InRhO$_3$ perovskite, (001) face, 5.3 Å thin film; HSE06; electron affinity 4.39 eV
CaSnF$_6$ in Fm$\bar{3}$m, (001) face, 4.2 Å thin film; WC; electron affinity 3.22 eV
MgHgBeS$_3$ in P3m1, (11$\bar{2}$0) face, 5.8 Å thin film; r2SCAN; electron affinity 3.57 eV
ScPS4, Sn substituting for Sc in a sheet, 1 in 6; HSE06 (remark: doubtful); electron affinity 5.38 eV
ceria (CeO$_2$), (111) face, 15.6 Å thin film; TASK; electron affinity 3.92 eV; vs observed: CeO2 (Fm-3m): electron affinity 4 eV (from conduction band minimum versus vacuum)
ZnSe (zinc selenide) in Pmmn, (010) face, 12.3 Å thin film; LDA; electron affinity 4.27 eV; vs observed: ZnSe (F-43m): electron affinity 3.9 eV
AlSiP3 in Pnma, (001) surface, 6.1 Å film; WC; electron affinity 3.84 eV
ZrF$_4$ (zirconium tetrafluoride) in P2$_1$/c, (001) face, 15.3 Å thin film; vdW-DF3-opt1; electron affinity 5.19 eV
Ag2SiSe3 in Cmc21, (100) surface, 6.0 Å film; LDA; electron affinity 4.32 eV
Rb$_2$Cu$_2$ZrS$_4$ in C2/m, (010) face, 5.7 Å thin film; MVS; electron affinity 2.28 eV
Mg2Zn3S5 in I-4m2, (100) surface, 7.7 Å film; GAM; electron affinity 3.33 eV
antifluorite potassium polonide, (111) face, 9.6 Å thin film; WC; electron affinity 1.82 eV
CaO$_2$ (calcium peroxide), (001)-cut slab, roughly 14 Å in thickness, outermost Ca sites occupied by Sr; HSE06; electron affinity 0.81 eV
Mg$_2$Ga$_2$S$_2$Se$_3$ in P$\bar{3}$m1, nanosheet, 2 monolayers; TM; electron affinity 3.86 eV
CaPS3, Se substituting for P in a sheet, 1 in 6; PBEsol (remark: doubtful: the cell's symmetry or starting geometry may have kept it from a lower structure); electron affinity 5.82 eV
InAl$_2$NP$_2$ in Imm2, (100) face, 9.4 Å thin film; vdW-DF2; electron affinity 4.12 eV
Cd5SSeTe3 in R3m, (11-20) surface, 6.7 Å film; r2SCAN; electron affinity 3.81 eV
LaRhAsF in P4/nmm, (101) face, 7.3 Å thin film; HSE12s; electron affinity 2.87 eV
Mo$_3$S$_2$Se$_4$, neutral $\mathrm{Vac_{S}}$ (site 1 of 2) in a sheet, supercell size: 27 atoms; HSE06 (remark: doubtful); electron affinity 4.09 eV
Sc$_2$S$_3$ (scandium(III) sulfide) in P$\bar{3}$m1, nanosheet, 1-layer; LDA; electron affinity 5.26 eV
KVCl$_6$ in F$\bar{4}$3m, (110) face, 10.2 Å thin film; LDA; electron affinity 6.43 eV
CdZn4S2Te3 in Cm, (010) surface, 6.2 Å film; HSE06; electron affinity 3.27 eV
Cs$_2$MgI$_4$ in I4/mmm, (100) face, 8.7 Å thin film; r2SCAN; electron affinity 2.19 eV
RbRuF6 in R-3m, (11-20) surface, 7.8 Å film; HSE06; electron affinity 6.01 eV